We ran PET-OMat-S (machine-learned potential) on Ti5MoAl10 [P4mm, No. 99] (remark: without LO-TO splitting) and found that its highest optical phonon frequency at Γ is 343 cm-1.